vdW-DF-cx gives Ge2As2Te2Se3 [P-3m1, trigonal] a mass density of 6.02 g/cc.